Computed values

Compound	Case	Theory	Remark	¹⁷O quadrupole coupling constant [MHz]
m-HfO<sub>2</sub>	defect pair of a Nb dopant on a Hf site and a Ca dopant on a Hf site, charge -2, spin 1/2, about C1 symmetry, nucleus: O with 3 Hf at 2.08 to 2.28 Å and 1 Nb at 2.27 Å, 2.27 Å from the atom with the most spin	PBEsol on HSE06 geometries	the sign means little, as η is near 1	-1.04